compound; space group; functional; colour CIELAB (L*); colour CIELAB (a*); colour CIELAB (b*); colour CIELAB (C*)
Y3Ru2Ga4; C2/m; DFT (r2SCAN); 78; -1; 6; 6
Ba3Ca2Sb4; C2/m; r2SCAN+rVV10; 69; -2; 0.00; 2
calcium zinc germanide (CaZn₂Ge₂); No. 12; DFT (r2SCAN); 79; 1; -1; 1
Ba₂SbAs₂; No. 127; r2SCAN+rVV10; 72; -5; 1; 5